{"formula": "CoRh2O4", "sg": "Fd-3m", "case": "(311) surface", "xc": "r2SCAN meta-GGA", "surface energy [J/m2]": 1.73}
{"formula": "ordered Ga0.9375Al0.0625N(100)", "sg": "Im-3m, #229", "xc": "r2SCAN meta-GGA", "surface energy [J/m2]": 1.12}
{"formula": "Sr3GaN3(10-12)", "sg": "P63/m, #176", "xc": "r2SCAN meta-GGA", "surface energy [J/m2]": 0.78}
{"formula": "CuZnGaSe3", "sg": "Cm", "case": "(100) surface", "xc": "r2SCAN meta-GGA", "remark": "may be polar", "surface energy [J/m2]": 0.53}
{"formula": "SrNiGe", "sg": "Pnma", "case": "(101) surface, no spin", "xc": "r2SCAN meta-GGA", "surface energy [J/m2]": 0.77}
{"formula": "Bi31MnO32Se16(102)", "sg": "P4mm, #99", "xc": "r2SCAN meta-GGA", "surface energy [J/m2]": 0.49}
{"formula": "Ti3Nb2B6(131)", "sg": "Cmmm, #65", "xc": "r2SCAN meta-GGA", "surface energy [J/m2]": 3.08}
{"formula": "K2Si2O5(11-2)", "sg": "C2/c, #15", "xc": "r2SCAN meta-GGA", "remark": "perhaps lowered by a distortion", "surface energy [J/m2]": 0.79}
{"formula": "CuSnPSe", "sg": "R3m", "case": "(0001) surface", "xc": "RPBE", "surface energy [J/m2]": 0.21}
{"formula": "TiRh2Sn2", "sg": "P-3m1", "case": "(0001) surface", "xc": "r2SCAN meta-GGA", "surface energy [J/m2]": 0.73}
{"formula": "Zr2Nb3Re(01-15)", "sg": "R-3m, #166", "xc": "r2SCAN meta-GGA", "surface energy [J/m2]": 2.42}
{"formula": "Sc2RuZn3(01-12)", "sg": "R-3m, #166", "xc": "r2SCAN meta-GGA", "surface energy [J/m2]": 1.63}